DFT results

## Cu2BeSiTe4 (space group I-4, tetragonal), temperature: 300, bands: hse06, carriers: holes, doping: 19
derived from AMSET without the carriers' screening of phonons (r2SCAN's bands fitted to HSE06's, with spin-orbit coupling), and from the phonons' Boltzmann equation (r2SCAN) results
peak figure of merit with holes at 300 K for the calculated lattice: 0.0444